Calculated properties

We ran HSE06 hybrid DFT on Co$_2$La$_2$O$_5$ (C2/c, #15) and found that its average bond length from Co to its 4 closest atoms is 1.961 Å. We ran r2SCAN meta-GGA on Cu$_2$CoCa$_2$O$_5$ (Cmmm, #65) and found that its average bond length from Co to its 4 closest atoms is 1.909 Å.